* orthorhombic W$_{3}$Cr (Cmmm): PBEsol (remark: without LO-TO splitting) highest optical phonon frequency at Γ 295 cm^-1
* tetragonal Ba$_{2}$CuAuO$_{4}$ (P4/mmm): SevenNet-0 (machine-learned potential) frequency of the lowest Γ-point optical mode (negative values denote imaginary frequencies) 57.97 cm^-1
* tetragonal Na$_{2}$InGaSe$_{4}$ (I-4), under 1 GPa: r²SCAN (remark: without LO-TO splitting) highest optical phonon frequency at Γ 257 cm^-1
* hexagonal HfMoS$_{2}$Te$_{2}$ (P-6m2): vdW-DF2 formation energy -0.85 eV per atom
* tetragonal AlBAs$_{2}$ (P-4m2): RS-DDH calculated direct gap E$_{g}$,dir 1.176 eV
* rhombohedral Sc$_{3}$In$_{2}$Al$_{2}$N$_{7}$ (R-3m), biaxial ε$_{∥}$ = -2%, (0001) plane: PET-OMat-S (machine-learned potential) strain energy 13.63 meV/atom, mean biaxial stress (tension positive) -10.24 GPa
* Ba3Sb2O8 (R-3m), +1.2% biaxial strain in the (0001) plane: PBEsol (remark: without LO-TO splitting) highest optical phonon frequency at Γ 752 cm^-1
* HfV2 (I4/mmm): r²SCAN density 9.540 g/cm3, mean distance to the closest neighbouring atom 2.644 Å, unit-cell parameter a 3.168 Å, c 9.722 Å, ⟨d$_{NN}$⟩ (Hf site, 14-fold coordination) 2.999 Å [lab value: HfV2 (Laves C15, Fd-3m): density 9.3 g/cm³]
* orthorhombic potassium cyanide (Pmmn), sheared by +2.25% between the [001] and [100] axes: r2SCAN+D3(BJ) frequency of the lowest Γ-point optical mode (negative values denote imaginary frequencies) 54.42 cm^-1, mean electronic dielectric constant ε$_{∞}$ 2.048, long-wavelength refractive index n$_{∞}$ averaged over polarisation directions 1.431 [lab value: unstrained KCN (cubic, Fm-3m): refractive index 1.41 (at 589 nm)]
* Nb4Se7S (P3m1): LDA mean density of states in a window of roughly ±0.4 eV centred on E$_{F}$ 0.558 states/eV per atom
* tetragonal VNi (P4/mmm): PBEsol average volume per atom 11.4 A^3/atom
* monoclinic BeCd$_{2}$STe$_{2}$ (Cm): r²SCAN (remark: without LO-TO splitting) highest optical phonon frequency at Γ 542 cm^-1
* orthorhombic GaAlN$_{2}$ (Pmn2$_{1}$), biaxial ε$_{∥}$ = -1.5%, (001) plane: DD-RSH-CAM calculated band gap 4.97 eV
* Al2AsSb (P-4m2), -1.5% uniaxial strain along [110]: DD-PBE0 calculated direct gap E$_{g}$,dir 1.105 eV
* orthorhombic B$_{4}$PN$_{3}$ (Imm2): HSE06 (remark: doubtful: it includes the strain energy of another functional's geometry) formation energy -0.69 eV per atom
* Y2Ga2AlSb5 (R3m): LC-ωPBE calculated direct gap E$_{g}$,dir 5.136 eV
* tetragonal NbCuAl (P4/nmm): WC mean density of states in a window of roughly ±0.2 eV centred on E$_{F}$ 0.565 states/eV per atom
* AgCuAl2O4 (P-6m2), -0.5% biaxial strain in the (0001) plane: r²SCAN average volume per atom 10.4 A^3/atom
* tetragonal BaCuGa (P4/nmm): PBEsol calculated band gap 0.00 eV
* Ga2Al2N3Sb (P3m1), at 5 GPa: MS2 mean density of states in a window of roughly ±0.2 eV centred on E$_{F}$ 0.147 states/eV per atom
* cubic Ba$_{2}$GaSbO$_{6}$ (Fm-3m): B3PW91 calculated band gap 2.26 eV
* tetragonal KAuTe$_{2}$ (P4/mbm): r²SCAN (remark: without LO-TO splitting) highest optical phonon frequency at Γ 180 cm^-1
* tetragonal Sc$_{2}$AgAl (P4/mmm): r²SCAN ρλ figure of merit for basal-plane transport 17.33 10⁻¹⁶ Ω m², ρλ along the c-axis 12.71 10⁻¹⁶ Ω m²
* monoclinic SnGeSe$_{2}$ (Cm): vdW-DF-cx formation energy -0.41 eV per atom
* cubic Mg$_{7}$Ga (Fm-3m): PBEsol calculated band gap 0.00 eV
* rhombohedral HgIn$_{4}$Sb$_{4}$S (R3m): SevenNet-0+D3(BJ) (machine-learned potential) incompressibility 40 GPa
* AgAuSn (F-43m): r2SCAN-L mean density of states in a window of roughly ±0.2 eV centred on E$_{F}$ 0.386 states/eV per atom, mean Fermi speed 10.59 10⁵ m/s
* BaIn2 (Imma), +0.75% biaxial strain in the (001) plane: MACE-MPA-0 (machine-learned potential) frequency of the lowest Γ-point optical mode (negative values denote imaginary frequencies) 50.68 cm^-1
* PbSiAs2 (I-42d): r²SCAN formation energy -0.02 eV per atom
* PdIn (Pm-3m), +1.6% uniaxial strain along [110], other dimensions held: WC mean density of states in a window of roughly ±0.2 eV centred on E$_{F}$ 0.377 states/eV per atom, mean Fermi speed 9.382 10⁵ m/s
* Tl2ZrF6 (P-3m1), +3% biaxial strain in the (0001) plane, other dimensions held: r²SCAN strain energy 6.140 meV/atom, mean biaxial stress (tension positive) 1.709 GPa
* tetragonal LaSc$_{2}$Ga$_{3}$ (P4/mmm), biaxial ε$_{∥}$ = +1.6%, (001) plane: HISS average volume per atom 21.5 A^3/atom